Mo2ReAlB2 in I-4m2 by LDA -> TDDFT absorption depth at 30.4 nm 13.5 nm, TDDFT absorption depth at 58.4 nm 7.3 nm, TDDFT reflectance at 30.4 nm 1.11 %, TDDFT reflectance at 58.4 nm 32.7 %
Ti4CuGe in I422 by r²SCAN -> atomic volume 16 Å3/atom